{"compound": "HoMg₂", "space_group": "Fd3̄m", "method": "MACE-MPA-0 (machine-learned potential)", "formation energy [eV atom⁻¹]": -0.06}
{"compound": "C₂₀H₁₀Br₈O₄", "space_group": "P1̄", "method": "LDA", "remark": "doubtful: it includes the strain energy of another functional's geometry", "formation energy [eV atom⁻¹]": -0.19}
{"compound": "CdPbO3", "space_group": "R-3", "method": "r2SCAN", "formation energy [eV atom⁻¹]": -1.15}
{"compound": "Ba₆HfSn₃O₁₄", "space_group": "Amm2", "method": "MACE-MPA-0+D3(BJ) (machine-learned potential)", "formation energy [eV atom⁻¹]": -2.78}
{"compound": "HfTaW2Si4", "space_group": "Pmmm", "method": "r2SCAN+SOC", "formation energy [eV atom⁻¹]": -0.04}
{"compound": "NaAlS₂", "space_group": "P3̄m1", "method": "HSE06", "formation energy [eV atom⁻¹]": -1.29}
{"compound": "CaMgSc₈Cd₂Zn₄", "space_group": "P2/m", "method": "PBEsol", "formation energy [eV atom⁻¹]": -0.17}
{"compound": "SrPtTeO6", "space_group": "P312", "method": "LDA", "formation energy [eV atom⁻¹]": -1.80}
{"compound": "SnPb5Se3TeS2", "space_group": "Cm", "method": "r2SCAN-L", "remark": "doubtful: it includes the strain energy of another functional's geometry", "formation energy [eV atom⁻¹]": -0.58}
{"compound": "ZnCN₂", "space_group": "P6₃/mmc", "method": "PET-OMat-S (machine-learned potential)", "formation energy [eV atom⁻¹]": -0.08}
{"compound": "Ba₅Hf₄Te₁₃", "space_group": "I4/mmm", "method": "r2SCAN", "formation energy [eV atom⁻¹]": -1.36}
{"compound": "Rh₂CoAl₃", "space_group": "P4/mmm", "method": "OFR2", "remark": "doubtful: it includes the strain energy of another functional's geometry", "formation energy [eV atom⁻¹]": -0.91}
{"compound": "SnMoSSe₃", "space_group": "Pm", "method": "PBEsol", "remark": "doubtful: it includes the strain energy of another functional's geometry", "formation energy [eV atom⁻¹]": -0.34}
{"compound": "Ga₄B₃As₇", "space_group": "R3m", "method": "PBEsol", "formation energy [eV atom⁻¹]": 0.01}
{"compound": "Ni₆IrCo", "space_group": "P4/mmm", "method": "PBEsol", "formation energy [eV atom⁻¹]": 0.04}
{"compound": "ZnZrPd₂", "space_group": "P6₃/mmc", "method": "HSE06", "formation energy [eV atom⁻¹]": -0.77}
{"compound": "CoAuAgIn", "space_group": "F4̄3m", "method": "LAK", "remark": "not the ground state; doubtful: it includes the strain energy of another functional's geometry", "formation energy [eV atom⁻¹]": 0.15}
{"compound": "Zr3VSi4C8", "space_group": "P1", "method": "SevenNet-l3i5 (machine-learned potential)", "formation energy [eV atom⁻¹]": -0.11}
{"compound": "SnSiO₃", "space_group": "Cmcm", "method": "WC", "remark": "doubtful: it includes the strain energy of another functional's geometry", "formation energy [eV atom⁻¹]": -1.94}
{"compound": "Zn3Se2Te", "space_group": "P3m1", "method": "SevenNet-0 (machine-learned potential)", "formation energy [eV atom⁻¹]": -0.63}
{"compound": "LiTaIrAl", "space_group": "F4̄3m", "method": "PET-OMat-S+D3(BJ) (machine-learned potential)", "formation energy [eV atom⁻¹]": -0.72}
{"compound": "Rb2ZnSnTe4", "space_group": "I-42m", "method": "r2SCAN", "formation energy [eV atom⁻¹]": -0.78}
{"compound": "GePb₄C₄Sn", "space_group": "I4̄", "method": "PBEsol", "formation energy [eV atom⁻¹]": 1.17}
{"compound": "Ta2GaC MAX phase", "space_group": "P63/mmc", "method": "PBEsol", "formation energy [eV atom⁻¹]": -0.59}
{"compound": "B₆P₂AsSb₃", "space_group": "P3m1", "method": "SevenNet-l3i5 (machine-learned potential)", "formation energy [eV atom⁻¹]": 0.18}
{"compound": "InSnBi", "space_group": "Cm", "method": "PBEsol", "formation energy [eV atom⁻¹]": 0.06}
{"compound": "W₅Se₈Te₂", "space_group": "P3m1", "method": "r2SCAN+rVV10", "formation energy [eV atom⁻¹]": -0.23}
{"compound": "Ti₂Co₃Rh₃", "space_group": "R3̄m", "method": "PET-OMat-S (machine-learned potential)", "formation energy [eV atom⁻¹]": -0.42}
{"compound": "HfV₃CN₂", "space_group": "Imm2", "method": "RPA@r2SCAN", "formation energy [eV atom⁻¹]": -0.91}
{"compound": "AuAg2Sn4", "space_group": "C2/m", "method": "SCAN", "remark": "doubtful: it includes the strain energy of another functional's geometry", "formation energy [eV atom⁻¹]": -0.03}
{"compound": "Sr₂IrNi", "space_group": "R3m", "method": "optB86b-vdW", "remark": "doubtful: it includes the strain energy of another functional's geometry", "formation energy [eV atom⁻¹]": -0.19}
{"compound": "Sc6MnZnN2", "space_group": "R32", "method": "LDA", "remark": "doubtful: it includes the strain energy of another functional's geometry", "formation energy [eV atom⁻¹]": -0.90}